Computed values

compound & case & method & remark & initial-state Zn 1s binding-energy shift (relative to its element's mean in the defect-free film) [eV] & initial-state Zn 1s binding-energy shift (relative to the same atom without the defect) [eV] \\
\hline
a-InGaZnO4 (low density, 5.24 g/cc) & Zn atom (neighbours O at 1.98, 1.99 and 2.01 Å; H at 1.73 Å; nearest metal Ga at 3.13 Å; 1.73 Å from the defect) at interstitial H (charge -1; as H on metal; nearest metals Zn at 1.7 Å, Zn at 1.8 Å, Zn at 3.5 Å, Ga at 3.6 Å and In at 3.7 Å) & DFT-r2SCAN & not checked against measurements; a learned potential made the glass; usually not the lowest form at this charge; includes a lasting rearrangement of the glass; without the cell's charged background, about 0.2 eV higher per unit of positive charge; with the core hole its sign may differ & -0.39 & -0.52 \\